First-principles data

rev-vdW-DF2 run on ZnTl2O2 (P3m1) finished: total magnetic moment per atom = 0.00 μB per atom
DFT (r2SCAN) run on epsilon1-Cu3Ge (Pmmn) finished: bulk modulus B = 144 GPa
r2SCAN+rVV10 run on TeSe2O6 (Pa-3) finished: crystal density = 4.16 g/cm³, ΔE vs. competing phases = 100 meV per atom, cohesive energy E_c = 3.54 eV/atom
r2SCAN+rVV10 run on PtSi2As2 (P21/c) finished: crystal density = 7.30 g/cm³, ΔE vs. competing phases = 133 meV per atom, cohesive energy E_c = 4.63 eV/atom, DOS at the Fermi level = 0.12 per eV per atom
DFT (r2SCAN) run on AlZrMg2B8 (P6/mmm) finished: formation energy from the elements = -0.39 eV/atom
DFT (r2SCAN) run on Al7Ag2(2-1-12) slab (P-31m) finished: surface energy per unit area = 0.87 J/m2
DFT (r2SCAN) run on Zn2ErPr2Ca (P4/mmm) finished: bulk modulus B = 39 GPa
DFT (r2SCAN) run on Mg5Al6O14 (P1) finished: crystal density = 3.60 g/cm³, cohesive energy E_c = 5.94 eV/atom